- InPt₉Ta₂ in P4/mmm, no. 123, V(Pt)⁰ defect (site 2 of 4), 24-atom cell, μi = μi(pure element): GGA-PBEsol formation energy E_f 2.03 eV
- WTa₃S₇Se in Cm, no. 8, I(S) defect (site 6 of 7), on 1 of 21 sublattice sites: BEEF-vdW ΔE_sub 0.60 eV
- CuHg2GaTe4 in I-42m, P substituting for Te, 1 in 16: mBEEF (remark: doubtful: it includes the strain energy of another functional's geometry) ΔE_sub 0.91 eV
- Z-phase CrTaN: GGA-PBEsol bulk modulus B 324 GPa
- Ga₂In₂PSb₃ in Amm2, no. 38: B3PW91 (remark: doubtful) calculated largest eigenvalue gap in the neighborhood of the Fermi level 0.218 eV, calculated E_LUMO − E_HOMO 0.218 eV
- Ga₆InAs₄Sb₃ in P1, no. 1, Sb(Ga)⁰ defect (site 2 of 6), 28-atom cell, μi = μi(pure element): HSE (remark: doubtful: it includes the strain energy of another functional's geometry) formation energy E_f 2.44 eV
- AlCr₄Te₈ in F4̄3m, no. 216, (001) surface, 5.5 Å slab: MACE-MPA-0 (machine-learned potential) surface formation energy 0.20 J m-2
- magnesium metasilicate post-perovskite, Cr(Mg) defect, on 1 of 12 sublattice sites: GGA-PBEsol total magnetic moment per cell 4 μ_B, maximum local spin moment 3.204 μ_B
- CsLaTe2 in R-3m, (11-20) surface, 11.7 Å film: GAM electron affinity χ 2.93 eV
- PtFeTiLi in F4̄3m, no. 216, (110) surface, 6.2 Å slab: PET-OMat-S (machine-learned potential) surface formation energy 1.60 J m-2
- Fe₂YBa₃O₉ in P3̄m1, no. 164, V(Ba)⁰ defect (site 1 of 2), 30-atom simulation cell: HSE electronic density of states near the Fermi level (within about 0.4 eV) 0.122 states/eV per atom, degree of spin polarisation around EF 31.80 %, total magnetic moment per cell 13.97 μ_B, maximum local spin moment 3.306 μ_B
- CrSrBaO₄ in P2₁/m, no. 11, (010) surface, 8.7 Å slab: r²SCAN calculated band gap 1.09 eV